DFT results

Formula; Method; Total energy change from the initial state [eV]
Si: silicon with 1 C, 1 F and 1 H added, and 2 Si removed, structure 7af615; r²SCAN; -2.01